Zr at the Σ7 symmetric tilt grain boundary with [0001] tilt axis and (21-30) boundary plane in hcp Ru, solute coverage of one atom per 0.61 nm²
functional: r2SCAN meta-GGA
remark: not checked against measurements; the host has moments that may be an artifact
free-surface segregation energy from a substitutional site in bulk Ru (negative if bound) (solute left where the cleavage finds it): -1.69 eV